formula & space group & system & theory & remark & result & experiment \\
\hline
tetragonal AgIn$_{2}$BiSe$_{2}$ & I-4m2 & - & PBEsol & - & polycrystalline shear modulus in the Voigt-Reuss-Hill approximation 13.01 GPa; VRH Young's modulus 35.64 GPa; elastic stiffness constant C$_{11}$ 69.95 GPa; elastic stiffness constant C$_{12}$ 30.69 GPa; elastic stiffness constant C$_{13}$ 39.88 GPa; elastic stiffness constant C$_{33}$ 52.73 GPa & - \\
monoclinic La$_{3}$Sn$_{4}$Ge$_{2}$ & C2/m & using the La$_{3}$Al$_{4}$Ge$_{2}$ cell parameters & HSEsol & - & average DOS within approximately ±0.2 eV of the Fermi level 0.500 states/eV per atom & - \\
PtBiSe & Pmn21 & +0.75% shear strain between [001] and [100] & BEEF-vdW & - & average DOS within approximately ±0.2 eV of the Fermi level 0.554 states/eV per atom; energy relative to the unstrained structure 0.095 meV/atom; τ 0.149 GPa & - \\
tetragonal cuprous aluminum tetrabromide & I-4 & - & r2SCAN & - & formation energy -1.12 eV per atom & - \\
monoclinic HfCo$_{3}$Si$_{4}$ & Pm & - & PBEsol & - & average DOS within approximately ±0.2 eV of the Fermi level 0.570 states/eV per atom & - \\
CaLaPt2Si4 & Amm2 & - & optB88-vdW & - & atomic volume 19.5 Å³/atom & - \\
cubic perovskite BaMoO$_{3}$ & Pm-3m & - & r2SCAN & - & K$_{0}$ 194 GPa & - \\
trigonal SiSb$_{4}$Se$_{7}$ & P-3m1 & - & vdW-DF3-opt2 & - & formation energy -0.21 eV per atom & - \\
trigonal Sr$_{3}$PbSn$_{2}$O$_{9}$ & P-3m1 & P = 16 GPa & SG4 & - & calculated min. direct gap 1.703 eV & - \\
cubic gold & Fm-3m & +2.4% strain applied along the [110] axis & r2SCAN+D3(BJ) & - & calculated band gap 0.00 eV & unstrained Au (Fm-3m): band gap 0 eV (a metal, no gap) \\
CaIn2 & R-3m & - & r2SCAN & - & average DOS within approximately ±0.2 eV of the Fermi level 0.360 states/eV per atom; average Fermi velocity 8.182 10⁵ m/s & - \\
tetragonal In$_{4}$GaSb$_{4}$As & I-4m2 & - & HSE06 & - & calculated band gap 0.30 eV & - \\
tetragonal CoPt$_{2}$Ni$_{3}$Si$_{6}$ & P4mm & +1% strain applied along the [110] axis & r2SCAN & - & atomic volume 12.6 Å³/atom & - \\
hexagonal Zr$_{4}$N$_{2}$SbS & P-6m2 & - & WC & doubtful: it includes the strain energy of another functional's geometry & formation energy -1.55 eV per atom & - \\
trigonal Cd$_{5}$HgS$_{5}$Te & P3m1 & - & Stillinger-Weber (force field) & - & lowest ω$_{opt}$(Γ) (< 0 if imaginary) 34.87 cm^-1 & - \\
tetragonal Ce$_{2}$Ir$_{3}$PdSi$_{4}$ & P-4m2 & - & HSE12 & - & magnetization M 0.18 Bohr magnetons per atom & - \\